Task: estimate the r²SCAN ΔSCF on r²SCAN+rVV10 geometries result for a C atom (in CH3Al; bonded to 3 H and Al) of reacted AlMe2Cl (split into CH3Al (on Co), CH3 (on Co) and Cl (on Co)) on clean Co(0001) (coverage 1.19 per nm²) (remark: its lab check passed, but had no case like this; other products may be lower; the hole is probably overscreened in this small cell).
Answer: C 1s core-electron binding energy (CEBE) from E_F on a scale anchored to one measured line 283.62 eV

Task: estimate the r²SCAN ΔSCF on r²SCAN+rVV10 geometries result for a C atom (in C10H25HfN2O; bonded to O and 3 C) of the adsorbed product of the step O-Hf(NEtMe)3* + tBuOH → O-Hf(NEtMe)2(OtBu)* + HNEtMe (earlier: Hf(NEtMe)4 binds at O-H and loses NEtMe as HNEtMe) on α-cristobalite SiO2(101) surface with 4.9 single silanol groups per nm² (coverage 0.61 per nm²) (remark: its lab check passed, but had no case like this; the product may have lower forms).
Answer: C 1s binding energy (referenced to the vacuum level of the adsorbate-free surface, calibrated to one measured line) 291.78 eV

Q: What does HSE06 ΔSCF on r²SCAN+rVV10 geometries give for a C atom (in C4H10Al; bonded to 3 H and C; one of 2 alike) of the adsorbed product of the step N-H* + AlEt3 → N-AlEt2* + C2H6 on (0001) face of beta-Si3N4 bearing 6.0 NH2 and 6.0 NH species per square nanometre (coverage 0.67 per nm²) (remark: its lab check passed, but had no case like this; the product may have lower forms)?
A: The C 1s binding energy (referenced to the vacuum level of the adsorbate-free surface, calibrated to one measured line) is 288.59 eV.

Q: What does HSE06 ΔSCF on r²SCAN+rVV10 geometries give for a C atom (bonded to H, 2 C and Co; one of 5 alike) of intact adsorbed CoCp(CO)2 on amorphous Al2O3 with 7.2 OH groups/nm² (coverage 0.90 per nm²) (remark: its lab check passed, but had no case like this; one small patch, and a learned potential made the glass; the surface is metastable, as it has a lower form)?
A: The C 1s binding energy (referenced to the vacuum level of the adsorbate-free surface, calibrated to one measured line) is 290.77 eV.

Task: estimate the PBEsol ΔSCF on r²SCAN+rVV10 geometries result for a C atom (in C2F3O2; bonded to 2 O and C) of reacted CF3COOH (split into C2F3O2 (on Mo) and H (on Mo)) on Mo(110) with half a monolayer of O adsorbed at three-fold hollows in a (2×1) pattern (coverage 0.89 per nm²) (remark: its lab check passed, but had no case like this; other products may be lower).
Answer: C 1s core-electron binding energy (CEBE) from E_F on a scale anchored to one measured line 287.35 eV

Q: What does PBEsol ΔSCF on r²SCAN+rVV10 geometries give for a C atom (bonded to O and 2 C, and to Ru of the surface) of intact adsorbed acetone on clean Ru(0001) (coverage 0.99 per nm²)?
A: The C 1s core-electron binding energy (CEBE) from E_F on a scale anchored to one measured line is 285.35 eV.

Q: What does PBEsol ΔSCF on r²SCAN+rVV10 geometries give for a C atom (bonded to 3 H and Ga; one of 3 alike) of gaseous trimethylgallium (GaMe3) (isolated molecule) (remark: its lab check passed, but lacked some of these elements)?
A: The C 1s binding energy (referenced to the vacuum level, calibrated to one measured line) is 289.67 eV and the ΔBE(C 1s) vs. gas-phase CH4 (reference C bonded to 4 H) is -1.17 eV.

Task: estimate the r²SCAN ΔSCF on r²SCAN+rVV10 geometries result for a C atom (in C4H4S; bonded to H, C and S, and to Al and Ru of the surface) of reacted thiophene (rearranged) on clean RuAl(110) slab (coverage 1.00 per nm²) (remark: its lab check passed, but had no case like this; other products may be lower).
Answer: C 1s core-electron binding energy (CEBE) from E_F on a scale anchored to one measured line 284.43 eV

Task: estimate the r²SCAN ΔSCF on r²SCAN+rVV10 geometries result for a C atom (bonded to H, 2 C and Co; one of 2 alike) of intact adsorbed CoCp(CO)2 on bare TiN(100) (coverage 0.86 per nm²) (remark: its lab check passed, but had no case like this; partly dissociated, with a bond stretched by over 18%).
Answer: C 1s core-electron binding energy (CEBE) from E_F on a scale anchored to one measured line 284.43 eV

Task: estimate the r²SCAN ΔSCF on r²SCAN+rVV10 geometries result for a C atom (in C8H8O2Ru; bonded to O and Ru, and to 3 W of the surface; one of 2 alike) of reacted tricarbonyl(1,3-cyclohexadiene)ruthenium (split into C8H8O2Ru (on W) and CO (on W)) on bare W(110) (coverage 0.88 per nm²) (remark: its lab check passed, but had no case like this; other products may be lower).
Answer: C 1s core-electron binding energy (CEBE) from E_F on a scale anchored to one measured line 284.53 eV

Task: estimate the PBEsol ΔSCF on r²SCAN+rVV10 geometries result for a C atom (bonded to 2 H, N and C) of intact adsorbed HNEtMe on clean (100) surface of silicon with p(2×2) ordering of buckled dimers (coverage 0.85 per nm²).
Answer: C 1s binding energy (referenced to the vacuum level of the adsorbate-free surface, calibrated to one measured line) 291.39 eV

Task: estimate the r²SCAN ΔSCF on r²SCAN+rVV10 geometries result for a C atom (bonded to 3 C and N; C-C 1.52 to 1.53 Å, C-N 1.55 Å) of intact adsorbed SiH2(NHtBu)2 on bare CoSi2(111), ending in a Si-Co-Si trilayer (coverage 0.91 per nm²) (remark: its lab check passed, but had no case like this; at best metastable, as a reacted form is lower).
Answer: C 1s core-electron binding energy (CEBE) from E_F on a scale anchored to one measured line 286.26 eV

Task: estimate the HSE06 ΔSCF on r²SCAN+rVV10 geometries result for a C atom (bonded to 4 F) of intact adsorbed CF4 on clean m-HfO2(-111) (coverage 0.76 per nm²) (remark: its lab check passed, but had no case like this; less sure, as electrons probably drifted into a level that the hole pulls down).
Answer: C 1s binding energy (referenced to the vacuum level of the adsorbate-free surface, calibrated to one measured line) 301.62 eV

Q: What does r²SCAN ΔSCF on r²SCAN+rVV10 geometries give for a C atom (in C2H5; bonded to 3 H and C) of reacted C2H4 (turned into C2H5 (with H from the slab, on Si)) on Si0.5Ge0.5(100)-(2×1), with one H on each dimer atom (coverage 0.82 per nm²) (remark: one random arrangement of the alloy; other products may be lower)?
A: The C 1s binding energy (referenced to the vacuum level of the adsorbate-free surface, calibrated to one measured line) is 289.41 eV.

Task: estimate the r²SCAN ΔSCF on r²SCAN+rVV10 geometries result for a C atom (bonded to O and W; one of 4 alike) of intact adsorbed W(CO)6 on clean NiAl(110) slab (coverage 1.08 per nm²) (remark: its lab check passed, but had no case like this; at best metastable, as a reacted form is lower).
Answer: C 1s core-electron binding energy (CEBE) from E_F on a scale anchored to one measured line 286.20 eV